Q: What does RPBE//r2SCAN+rVV10 give for the etch step (*Si)(*SiF)2SiF + MeOH(g) → (*Si)(*SiF)2Si(OCH3) + HF(g) (MeOH replacing F) on F/Si(110) at a coverage of one F on every top-layer Si atom (simulation box with 1.25 nm² in-plane area) (remark: r2SCAN+rVV10 missed its lab check on barriers)?
A: The Ea (from the adsorbed state) is 1.30 eV, the transition state energy ETS referenced to the free reactants is 1.37 eV, the reverse barrier from the adsorbed products is 0.36 eV and the overall energy barrier (largest increase from any state to a subsequent one, including desorption) is 1.37 eV.

Task: estimate the HSE06-D3(BJ)//r2SCAN+rVV10 result for the etch step (*O)SiF3 + HF(g) → *OH + SiF4(g) (HF breaking the last Si-O back bond; once the site has reacted with 2 HF) on a-SiO2, surface OH number density = 4.1 per nm² (starting geometry around one Si atom: Si-F bonds of 1.56, 1.57 and 1.57 Å, Si-O bond of 1.60 Å, in a cell of 1.45 nm²) (remark: r2SCAN+rVV10 missed its lab check on barriers; a lower path may exist; one patch of a glass that a learned potential made; one site of one small amorphous model; the surface is metastable, as it has a lower form).
Answer: Ea from the adsorbed state 1.35 eV, apparent activation barrier relative to the separated reactants 0.84 eV and reverse barrier from the adsorbed products 1.19 eV